Relaxed structures from a DFT study of randomly placed interstitial O atoms in TiSi (Pnma); 12.0 per 100 lattice sites

They can include metastable forms, forms that only their symmetry keeps from distorting, and reference structures, such as a clean host or a free molecule. Many lattices were held, and may come from another functional. Learned potentials proposed many of the starting structures, and made any amorphous part.

A periodic cell (23 O, 96 Si and 96 Ti atoms), relaxed in PBEsol with the lattice free:
215
Lattice="-12.767 -0.0196 0.0021 -0.0212 -15.6206 0.1075 -0.0025 -0.1134 15.1207" pbc="T T T"
Si -9.85 -0.802 0.453
Si -3.399 -12.511 0.634
Si -3.558 -8.823 0.644
Ti -5.171 -6.672 0.636
Si -9.718 -12.982 0.66
Ti -5.286 -10.815 0.667
Ti -11.63 -6.583 0.688
Si -9.754 -4.875 0.723
Ti -11.671 -14.633 0.761
Ti -5.305 -14.474 0.804
Si -10.111 -8.796 0.761
O -0.393 -7.807 0.795
O -6.886 -7.677 0.808
Ti -11.627 -3.058 0.847
Ti -5.229 -3.112 0.783
Si -3.541 -1.063 0.803
Ti -11.656 -11.018 0.893
Si -3.345 -4.896 0.862
O -3.693 -13.801 1.738
Si -6.888 -12.604 1.687
O -10.136 -1.947 1.694
Si -6.543 -1.011 1.669
Ti -8.337 -14.797 1.804
O -10.06 -11.802 1.824
Ti -2.078 -10.734 1.804
Ti -8.499 -7.073 1.782
Ti -1.949 -6.989 1.751
Si -6.713 -4.933 1.773
Ti -8.422 -2.945 1.818
Si -0.412 -12.825 1.949
Ti -8.51 -10.558 1.903
Si -0.185 -9.07 1.913
Si -6.544 -8.961 1.886
Si -0.357 -4.86 1.898
Ti -2.05 -2.871 1.871
Si -0.203 -1.037 1.864
Ti -2.045 -14.879 2.046
Ti -4.314 -9.107 3.144
Si -6.235 -14.396 3.207
Ti -4.331 -12.667 3.239
Si -6.173 -10.876 3.212
Si -6.29 -2.83 3.179
O -9.174 -0.189 3.204
Ti -10.863 -9.025 3.305
O -2.754 -7.879 3.322
Si -12.36 -6.838 3.305
O -9.106 -5.924 3.279
Ti -10.729 -4.744 3.287
Ti -4.381 -1.109 3.284
Si -12.361 -14.775 3.363
Ti -10.881 -12.646 3.39
Si -12.731 -10.896 3.417
Si -5.827 -6.946 3.357
Ti -4.318 -4.665 3.362
Si -12.676 -3.034 3.408
Ti -10.798 -1.395 3.432
O -5.832 -15.629 4.325
Ti -7.706 -12.657 4.327
Si -2.8 -10.84 4.313
Ti -7.506 -8.868 4.28
Ti -1.133 -8.654 4.32
Si -9.456 -7.258 4.323
Si -2.772 -2.843 4.304
Ti -7.575 -0.88 4.265
Si -9.464 -14.54 4.446
Si -9.399 -10.785 4.412
Si -3.079 -6.632 4.404
Ti -7.553 -5.28 4.398
Ti -1.149 -4.995 4.442
O -5.992 -4.032 4.351
Si -9.019 -3.064 4.409
Ti -1.068 -0.909 4.42
Si -2.958 -14.776 4.471
Ti -1.133 -12.964 4.508
Ti -5.147 -10.808 5.636
Ti -11.665 -6.919 5.734
Si -3.476 -12.825 5.777
O -6.928 -11.689 5.848
Ti -11.738 -10.841 5.829
Si -9.962 -9.012 5.841
Si -3.541 -8.843 5.816
Si -9.814 -5.273 5.764
Si -3.292 -4.601 5.813
Ti -11.639 -3.086 5.837
Ti -5.188 -2.975 5.817
Si -3.407 -1.059 5.839
Ti -11.613 -14.813 5.863
Si -9.995 -12.752 5.935
Ti -5.236 -6.895 5.906
Si -9.864 -1.068 5.891
Ti -5.18 -14.825 5.995
O -0.713 -11.759 6.091
Si -6.61 -9.013 6.725
Ti -8.396 -7.183 6.742
O -3.686 -5.915 6.827
O -10.031 -3.957 6.791
Si -6.661 -1.076 6.823
Ti -8.474 -14.747 6.939
Ti -8.508 -10.919 6.908
Ti -2.055 -10.537 6.909
Si -0.175 -8.817 6.868
Ti -2.056 -7.089 6.927
Si -6.855 -4.993 6.906
Si -0.403 -4.948 6.897
Ti -1.989 -2.81 6.919
Si -0.18 -1.036 6.862
Ti -2.04 -14.841 6.993
Si -6.651 -12.907 6.961
Si -0.232 -13.062 7.079
Ti -8.43 -2.841 7.121
Ti -4.362 -12.786 8.23
Si -6.251 -7.191 8.239
Si -12.366 -6.881 8.249
Si -6.233 -14.638 8.347
O -2.536 -11.864 8.336
Si -6.039 -10.821 8.346
Ti -10.683 -9.054 8.294
Ti -4.349 -8.881 8.301
Si -12.6 -2.965 8.334
Si -5.979 -2.989 8.344
Ti -10.692 -1.053 8.332
Ti -10.783 -12.826 8.359
Ti -4.546 -5.13 8.41
Ti -10.844 -4.723 8.409
Ti -4.216 -0.978 8.379
Si -12.436 -14.845 8.51
O -9.122 -7.836 8.461
Si -12.488 -10.837 8.555
Si -3 -3.124 9.237
Si -9.35 -10.947 9.349
Ti -7.662 -9.049 9.299
Ti -1.132 -8.763 9.348
O -5.858 -0.218 9.343
Si -9.214 -14.742 9.413
Si -2.937 -14.582 9.404
Ti -7.517 -12.657 9.397
Si -2.98 -6.954 9.429
O -6.057 -5.952 9.411
Ti -1.172 -5.02 9.436
Ti -1.175 -0.96 9.402
Ti -1.101 -12.844 9.506
Si -2.903 -10.653 9.501
Si -9.287 -6.45 9.454
Ti -7.542 -4.64 9.537
Si -9.419 -2.914 9.53
Ti -7.559 -1.248 9.471
Ti -11.581 -6.774 10.729
Ti -5.236 -10.673 10.758
Si -9.83 -8.59 10.772
Ti -11.761 -2.912 10.836
Si -3.301 -0.742 10.796
Ti -11.638 -14.733 10.94
Ti -5.195 -14.724 10.943
Si -9.841 -12.882 10.876
Si -3.556 -12.694 10.895
Si -3.427 -8.825 10.939
O -0.501 -7.838 10.95
Ti -5.246 -6.976 10.89
Si -3.491 -5.035 10.852
Ti -5.123 -2.963 10.897
Si -9.857 -0.999 10.863
Ti -11.554 -10.949 10.97
Si -9.938 -4.745 10.985
O -0.859 -2.121 11.018
Si -6.559 -12.681 11.799
O -10.06 -9.892 11.833
Si -6.86 -8.836 11.841
O -3.539 -2.07 11.832
Ti -8.339 -14.695 11.904
Ti -2.051 -10.915 11.932
Ti -2.009 -6.829 11.939
Ti -8.494 -6.7 11.922
Si -0.172 -4.972 11.911
Si -6.664 -1.104 11.887
Ti -2.059 -14.489 11.998
Si -0.226 -12.763 12.007
Ti -8.451 -11.014 11.967
Si -0.269 -9.121 12.035
Si -6.625 -4.886 11.965
Ti -8.428 -2.969 11.973
Ti -2.063 -3.355 12.078
Si -0.42 -0.828 12.063
Ti -10.781 -1.054 13.243
Si -6.195 -14.49 13.313
Ti -4.32 -12.736 13.347
Si -6.102 -10.743 13.308
Ti -10.849 -8.895 13.35
Ti -4.393 -8.791 13.278
Si -6.198 -6.898 13.313
Ti -10.654 -12.872 13.391
Si -12.453 -6.85 13.368
Ti -4.323 -5.049 13.381
Ti -10.715 -4.943 13.378
Si -6.065 -3.1 13.435
Ti -4.321 -1.139 13.417
Si -12.492 -14.669 13.508
Si -12.495 -3.017 13.51
Si -12.516 -10.961 13.565
Si -9.046 -14.779 14.256
Si -2.93 -10.764 14.318
Si -9.363 -3.045 14.319
O -5.852 -0.148 14.293
Si -2.912 -14.739 14.377
Ti -7.553 -12.59 14.355
Ti -7.63 -8.929 14.448
Ti -1.2 -8.821 14.364
Si -9.371 -6.921 14.366
Si -2.924 -6.911 14.38
Si -9.397 -10.847 14.456
Ti -7.54 -4.91 14.462
Ti -1.107 -4.949 14.487
Si -2.899 -3.081 14.533
Ti -7.543 -1.284 14.459
Ti -1.163 -12.835 14.574
Ti -1.123 -1.043 14.553

A periodic cell (23 O, 96 Si and 96 Ti atoms), relaxed in PBEsol with the lattice free:
215
Lattice="-12.8494 -0.0011 -0.0024 -0.0022 -11.6183 -10.0635 0.001 -11.6227 10.0693" pbc="T T T"
Ti -2.074 -10.594 -8.378
Si -6.622 -12.531 -8.298
Si -0.331 -12.541 -8.34
Ti -8.424 -10.69 -8.286
Si -6.185 -14.378 -6.87
Ti -10.827 -12.522 -6.885
Si -5.986 -10.669 -6.85
Ti -10.793 -8.777 -6.868
Ti -4.386 -8.545 -6.949
Si -12.627 -14.361 -6.847
Ti -4.295 -12.726 -6.812
Si -12.61 -10.661 -6.81
O -2.698 -9.569 -6.808
Si -9.334 -10.686 -5.948
O -5.843 -15.661 -5.764
Si -2.746 -14.579 -5.759
Ti -7.556 -12.501 -5.782
Ti -7.556 -8.85 -5.809
Si -9.269 -6.859 -5.808
Ti -7.652 -16.57 -5.716
O -12.357 -15.654 -5.743
Si -9.351 -14.457 -5.664
Ti -1.151 -12.514 -5.675
Si -3.014 -10.748 -5.67
Ti -1.202 -8.713 -5.706
Si -2.973 -6.739 -5.715
Si -9.815 -12.589 -4.525
Si -3.399 -12.56 -4.39
Ti -5.238 -10.789 -4.388
Si -9.844 -8.839 -4.447
O -6.823 -7.595 -4.384
Si -3.425 -16.532 -4.276
Ti -11.633 -14.382 -4.33
Ti -11.737 -10.64 -4.32
Si -3.686 -8.663 -4.272
Ti -11.744 -6.791 -4.327
O -0.42 -17.452 -4.159
Si -10.019 -16.544 -4.212
Ti -5.313 -14.536 -4.232
Ti -5.204 -6.438 -4.23
Si -9.862 -4.848 -4.155
Si -6.747 -12.599 -3.361
Si -6.726 -16.631 -3.25
Ti -8.449 -14.641 -3.261
O -10.163 -11.513 -3.284
Si -6.515 -8.917 -3.31
Si -0.338 -8.688 -3.263
O -10.168 -7.567 -3.315
Si -0.347 -4.908 -3.283
Ti -8.535 -18.4 -3.199
Ti -2.019 -18.413 -3.247
O -3.773 -13.732 -3.228
Si -0.337 -12.522 -3.201
Ti -8.4 -10.581 -3.218
Ti -2.151 -10.544 -3.233
Ti -8.303 -6.801 -3.21
Ti -2.145 -6.809 -3.155
Si -6.798 -4.681 -3.221
Si -0.126 -16.151 -3.09
Ti -1.966 -14.526 -3.047
Ti -10.758 -20.41 -1.856
Si -12.585 -18.257 -1.855
O -9.232 -13.357 -1.879
Ti -4.345 -20.123 -1.84
Si -6.227 -18.437 -1.766
Ti -4.391 -16.591 -1.842
Ti -10.774 -16.516 -1.804
Si -6.243 -14.776 -1.83
Si -6.131 -10.76 -1.842
Si -12.778 -10.541 -1.785
Ti -4.345 -8.854 -1.845
Ti -10.866 -8.662 -1.807
Si -6.048 -7.015 -1.827
Si -12.637 -6.807 -1.79
Ti -4.299 -4.72 -1.799
Si -12.686 -2.846 -1.84
Si -12.398 -14.36 -1.679
Ti -4.353 -12.625 -1.69
Ti -10.952 -12.265 -1.662
Ti -10.826 -4.787 -1.716
Si -6.23 -2.921 -1.731
Ti -7.602 -8.741 -0.88
O -12.246 -19.491 -0.764
Si -9.357 -18.478 -0.797
O -5.918 -13.452 -0.753
O -5.843 -5.663 -0.846
Si -9.332 -22.314 -0.738
Si -3.066 -21.97 -0.66
Ti -7.581 -20.369 -0.74
Si -2.798 -18.312 -0.741
Ti -7.671 -16.532 -0.732
Ti -1.055 -16.322 -0.706
Si -9.506 -14.514 -0.663
Ti -7.716 -12.588 -0.748
Ti -1.142 -12.603 -0.678
Si -2.908 -10.677 -0.702
Si -9.4 -10.528 -0.681
Ti -1.225 -8.655 -0.679
Si -3.051 -6.858 -0.74
Si -9.3 -6.716 -0.692
Ti -1.204 -5.074 -0.664
Si -9.379 -2.852 -0.704
Ti -7.513 -0.953 -0.674
Ti -1.178 -20.388 -0.609
Si -2.911 -14.588 -0.628
Ti -7.616 -4.742 -0.579
O -12.38 -3.97 -0.644
Si -2.764 -2.961 -0.649
Si -9.884 -16.363 0.548
Ti -5.322 -18.345 0.647
Ti -11.757 -10.553 0.616
Ti -11.67 -22.347 0.706
Ti -5.185 -22.28 0.684
Si -9.865 -20.472 0.734
Si -3.509 -20.114 0.711
Ti -5.19 -14.547 0.741
Ti -5.178 -10.794 0.739
O -6.835 -9.709 0.673
Si -3.596 -8.742 0.718
Si -9.877 -8.632 0.691
Ti -11.718 -6.877 0.654
Ti -11.606 -18.501 0.842
Si -3.466 -16.49 0.759
Ti -11.723 -14.437 0.768
Si -3.323 -12.62 0.795
Ti -5.197 -6.579 0.785
Si -9.929 -4.892 0.761
Si -3.367 -4.824 0.779
Ti -11.637 -2.87 0.836
Ti -5.211 -2.925 0.754
Si -9.86 -0.96 0.767
Si -10.002 -12.47 0.884
Si -3.399 -1.044 0.859
Si -6.792 -16.445 1.64
Si -6.649 -20.458 1.66
Si -0.236 -16.537 1.741
Si -0.346 -12.52 1.71
Ti -8.324 -10.593 1.698
Si -0.332 -8.72 1.705
Si -0.255 -20.372 1.84
Ti -8.491 -18.618 1.816
O -10.14 -17.443 1.79
Ti -8.485 -14.381 1.772
Ti -2.109 -10.565 1.845
Si -6.553 -8.465 1.819
Ti -2.162 -6.87 1.835
Ti -8.432 -6.757 1.849
Si -0.336 -4.972 1.777
Si -6.684 -4.797 1.799
Ti -8.388 -2.85 1.788
Ti -2.053 -18.316 1.878
Ti -2.017 -14.608 1.853
Si -6.666 -12.594 1.88
Ti -1.99 -2.949 1.896
Si -6.284 -18.519 2.995
Si -12.519 -10.542 3.12
Ti -10.75 -8.635 3.148
Si -12.65 -6.923 3.148
O -9.202 -15.588 3.213
Si -12.656 -14.696 3.209
Ti -4.327 -12.638 3.155
Ti -4.397 -8.739 3.181
Ti -10.9 -5.009 3.235
Ti -4.259 -4.78 3.219
O -9.116 -4.038 3.239
Si -12.647 -18.513 3.298
Ti -4.362 -16.468 3.257
Si -6.115 -14.487 3.258
Ti -10.952 -12.615 3.347
Si -6.102 -10.699 3.314
O -9.059 -9.71 3.291
Si -6.066 -6.716 3.327
Ti -10.934 -16.625 3.415
Ti -1.289 -12.346 4.15
O -6.011 -17.349 4.2
Ti -7.531 -8.69 4.222
Ti -1.131 -16.595 4.341
Ti -7.639 -16.224 4.334
Si -2.822 -14.54 4.275
Si -3.088 -10.602 4.254
Ti -1.214 -8.748 4.285
Si -3.057 -6.872 4.28
Si -9.384 -6.835 4.335
Ti -1.227 -5.123 4.271
Si -9.496 -14.373 4.434
O -12.491 -13.462 4.404
Ti -7.586 -12.659 4.394
Si -9.399 -10.878 4.476
Si -3.495 -12.641 5.648
Ti -11.71 -7.064 5.637
Ti -5.247 -14.515 5.74
O -0.456 -11.553 5.733
Ti -5.312 -10.648 5.701
Ti -11.625 -10.44 5.67
Si -3.358 -16.376 5.782
Ti -11.692 -14.666 5.824
Si -3.48 -8.754 5.78
Si -9.773 -8.75 5.834
Ti -5.236 -6.863 5.765
Si -10.037 -12.574 5.982
Ti -2.059 -10.769 6.742
Si -6.761 -8.665 6.71
Si -6.689 -12.608 6.751
Si -0.388 -8.769 6.776
Ti -2.021 -14.546 6.899
Ti -8.546 -14.437 6.907
Ti -8.424 -10.706 6.9
Si -0.171 -12.645 6.977
Ti -4.293 -12.954 8.146
Si -6.041 -10.444 8.118
Ti -10.832 -12.584 8.341
O -2.851 -11.645 8.344
Si -12.543 -10.641 8.35
O -5.634 -11.753 9.139
Ti -1.216 -12.436 9.307

A periodic cell (23 O, 96 Si and 96 Ti atoms), relaxed in PBEsol with the lattice free:
215
Lattice="6.4311 -11.6379 0.0145 12.8508 7.7506 0.0065 0.0136 -0.0099 15.1251" pbc="T T T"
Ti 7.684 -6.667 0.57
Ti 7.59 -2.962 0.643
Ti 13.958 0.949 0.643
Ti 13.966 4.699 0.623
Si 9.342 -8.709 0.672
O 5.863 -7.504 0.734
Si 9.444 -4.845 0.657
Ti 14.016 -2.887 0.664
Si 9.433 -1.095 0.67
Si 2.863 -0.978 0.658
Ti 7.63 0.714 0.709
Ti 7.611 -10.658 0.831
Si 2.894 -4.904 0.782
Si 15.868 -4.599 0.84
Ti 14.082 -6.762 0.854
Si 15.69 -0.991 0.894
Si 9.275 2.761 0.888
O 12.248 5.698 0.925
Si 6.129 -4.937 1.632
Si 6.047 -1.096 1.567
Ti 10.822 -6.854 1.746
Si 12.628 -4.853 1.725
Ti 10.948 -2.918 1.733
Ti 10.849 0.908 1.744
Si 6.135 2.84 1.7
Si 6.245 -8.721 1.845
Ti 4.365 -3.01 1.764
Si 12.669 -0.984 1.762
Ti 4.328 1.03 1.786
Si 12.642 2.796 1.804
Ti 10.849 4.558 1.849
Ti 4.25 -6.822 1.85
O 15.658 -5.891 1.9
Ti 17.261 -2.715 1.906
Si 12.487 7.032 1.942
Si 6.558 0.755 3.012
Ti 8.538 -8.627 3.14
Si 6.638 -3.161 3.085
Ti 8.39 -1.029 3.149
Si 12.982 -6.939 3.18
Ti 8.496 -4.959 3.153
O 10.205 -3.938 3.209
Ti 1.998 -0.749 3.248
Si 13.105 0.947 3.224
Ti 14.922 2.678 3.201
Si 6.663 -10.384 3.332
Si 6.754 -6.784 3.271
Si 13.185 -2.83 3.283
O 3.609 -1.926 3.271
Ti 14.925 -0.974 3.274
O 10.119 -0.064 3.308
Si 13.38 4.74 3.293
Ti 14.857 -4.864 3.43
Ti 8.351 2.88 3.358
Si 10.073 -6.8 4.226
O 6.94 -1.902 4.227
Ti 5.136 -0.993 4.214
Si 3.515 1.09 4.235
Ti 5.255 -8.537 4.319
O 13.278 -5.714 4.339
Ti 5.252 -5.019 4.254
Si 3.443 -3.279 4.31
Ti 11.64 -0.937 4.28
Si 16.286 0.922 4.342
O 6.904 1.852 4.281
Ti 11.672 -4.581 4.403
Si 16.488 -2.92 4.369
Si 9.833 -2.737 4.415
O 0.503 0.001 4.424
Ti 5.266 2.901 4.37
Ti 11.72 3.008 4.358
Si 9.878 4.794 4.412
Ti 11.787 6.48 4.394
Si 9.875 1.202 4.453
Ti 7.586 -6.796 5.643
Si 9.373 -8.597 5.747
Si 9.401 -5.024 5.693
Si 2.997 -1.269 5.728
Ti 13.947 1.044 5.722
Ti 14.068 4.659 5.744
Si 2.942 -4.988 5.825
Ti 14.099 -2.952 5.825
Si 15.749 -0.955 5.755
Ti 14.089 -6.663 5.876
Si 15.924 -4.814 5.884
Ti 7.52 -2.853 5.853
O 12.265 0.013 5.89
Ti 7.683 1.09 5.885
Si 9.373 3.029 5.929
Ti 7.695 -10.578 5.962
Si 9.355 -0.861 5.992
Si 6.162 -8.656 6.709
Si 6.136 -4.924 6.655
O 9.051 -3.724 6.775
Ti 4.363 -3.081 6.815
Si 5.884 -0.828 6.778
O 2.783 0.063 6.764
Ti 10.834 1.102 6.843
Ti 4.342 -6.773 6.871
Ti 10.811 -6.789 6.902
Ti 10.895 -2.947 6.939
Ti 17.345 -2.893 6.883
Si 12.57 2.95 6.868
Si 6.205 3.063 6.885
Ti 10.797 4.849 6.947
Si 12.648 6.628 6.864
Si 12.612 -4.824 6.995
Si 12.685 -1.169 7.031
Ti 4.322 1.308 7
Si 6.693 -6.687 8.146
Si 6.555 -3.071 8.174
Ti 14.909 -0.818 8.234
Ti 14.92 2.948 8.218
Si 6.63 -10.837 8.319
Ti 8.44 -8.573 8.291
Ti 14.986 -4.992 8.325
Ti 8.461 -4.844 8.271
Ti 2.048 -0.994 8.286
Si 6.673 1.074 8.272
Ti 8.479 2.972 8.309
Si 13.155 4.797 8.331
Si 13.151 -6.748 8.398
Si 13.333 -2.99 8.435
O 16.599 -1.909 8.432
Ti 8.451 -0.846 8.387
Si 13.12 1.049 8.384
Ti 5.174 -8.482 9.185
Ti 5.227 -4.896 9.317
Si 3.525 -2.901 9.299
Si 10.028 -2.876 9.34
O 6.936 -1.838 9.289
Si 10.005 1.095 9.27
Si 16.227 1.084 9.312
O 6.925 -9.527 9.397
Si 9.932 -6.703 9.368
Ti 11.785 -0.964 9.411
Ti 5.182 -0.867 9.355
Si 3.391 1.061 9.406
Ti 5.25 3.036 9.367
Si 9.937 4.815 9.401
Ti 11.735 6.637 9.444
Ti 11.8 -4.832 9.507
Si 16.363 -3.181 9.54
Ti 11.74 2.976 9.463
Ti 7.592 -6.606 10.695
Si 2.89 -4.782 10.719
Si 9.521 -0.721 10.71
O 5.967 -7.793 10.839
Ti 14.051 -6.767 10.818
Si 9.449 -4.849 10.8
Ti 7.72 -2.923 10.782
Ti 14.08 -2.914 10.844
Si 2.955 -1.038 10.789
Ti 7.571 1.022 10.807
Ti 13.977 0.962 10.771
Si 9.34 2.899 10.778
Ti 13.988 4.853 10.772
Ti 7.618 -10.831 10.85
Si 9.368 -8.621 10.861
Si 15.774 -0.91 10.853
O 5.75 1.858 10.88
Si 15.817 -4.964 10.996
Ti 4.526 -6.648 11.686
Si 6.221 -4.739 11.77
O 9.197 -1.994 11.788
Si 6.131 -1.102 11.825
Si 12.72 -4.87 11.937
Ti 10.871 -3.079 11.942
Ti 17.269 -2.982 11.947
Ti 4.335 -2.91 11.904
Si 12.531 -0.984 11.878
Ti 4.341 0.828 11.911
Ti 10.864 1.048 11.875
Si 12.665 2.897 11.856
Si 6.134 3.152 11.949
Ti 10.828 4.755 11.95
Si 12.585 6.729 11.909
Si 6.379 -8.956 12.024
Ti 10.834 -6.659 11.951
Ti 14.926 3.017 13.248
Ti 8.566 -8.734 13.268
Si 6.808 -6.732 13.264
O 3.744 -5.829 13.304
Ti 8.549 -4.863 13.265
Si 6.698 -2.98 13.332
Ti 8.442 -1.077 13.341
Ti 2.105 -1.028 13.254
Ti 14.819 -1.008 13.292
Si 6.571 0.686 13.304
Si 13.168 0.978 13.307
Ti 8.331 2.673 13.279
Si 13.108 4.83 13.305
Si 13.344 -6.694 13.444
Si 13.128 -2.916 13.359
O 16.703 -1.709 13.396
O 10.078 3.636 13.448
Si 6.794 -10.805 13.491
Ti 14.985 -4.721 13.453
Si 9.947 -6.75 14.34
Ti 5.218 -4.819 14.283
Si 9.937 0.837 14.33
Ti 5.416 -8.708 14.355
Si 10.012 -2.978 14.39
Si 3.437 -2.934 14.39
Ti 5.206 -1.165 14.352
Si 3.571 0.951 14.381
Ti 11.718 2.833 14.41
Ti 5.284 3.07 14.374
Ti 11.785 -4.874 14.455
Ti 11.777 -0.968 14.451
Si 16.187 0.815 14.535
O 6.911 1.917 14.457
Si 9.782 4.966 14.469
Ti 11.641 6.725 14.458
Si 16.396 -2.908 14.555
